Computed values

Formula, Symmetry, experimental value, Functional, Calculated band gap [eV]
Zr3Ni7P4, C2/m, -, hybrid DFT (HSE06), 0.00
Sn5F12, P21/c, -, hybrid DFT (HSE06), 4.60
Tl2LaAcS4, P2/m, -, hybrid DFT (HSE06), 2.66
Sc4RhPdGa2, R-3m, -, DFT (r2SCAN), 0.00
BaCa10Mg2, Fmmm, -, DFT (r2SCAN), 0.00
C26H32F2S2, P-1, -, hybrid DFT (HSE06), 2.98
IrPt2Cu, R-3m, -, hybrid DFT (HSE06), 0.00
Ta4Rh3Pd9, P-6m2, -, DFT (r2SCAN), 0.00
Pb4BiO4(PO4), P-1, -, hybrid DFT (HSE06), 3.49
La2AuScTe5, Cmc21, -, hybrid DFT (HSE06), 0.45
K2YSbSe4, P2/m, -, hybrid DFT (HSE06), 1.98
Zr2Co2Ir2ZnAl, P-4m2, -, DFT (r2SCAN), 0.00
Chevrel-phase Mo3Te4, -, "band gap = 0 eV (hR15, a metal, no gap)", hybrid DFT (HSE06), 0.00
RbPu2Br7, Cmmm, -, r²SCAN+rVV10, 0.94
LaAuIn, Imm2, -, DFT (r2SCAN), 0.00
TiCoNiAl, F-43m, -, DFT (r2SCAN), 0.00